The reaction O-H* + HfCp(NMe2)3 → O-Hf(C5H5)(NMe2)2* + HNMe2 (HfCp(NMe2)3 = (cyclopentadienyl)tris(dimethylamido)hafnium) at a full inhibitor layer of acetic acid (bound by AcOH + OH* → C2H3O2* + H2O; 6.7 per nm²), less one molecule per cell, on amorphous HfO2 with 6.7 OH per nm² (1.19 nm² cell, gas at 10 Pa) was studied in transition-state theory on HSE06-D3(BJ)//r²SCAN+rVV10 (remark: not checked against measurements; a surface atom is drawn up, over an unknown barrier; from a constrained structure, not a true saddle; one patch of a glass that a learned potential made; other bonds change too; the inhibitors move aside, over an unknown barrier; the top may be a constrained point on the way into the layer; with estimated vibrations), where its lg(k_rev/s⁻¹), T = 250 °C equals -5.8.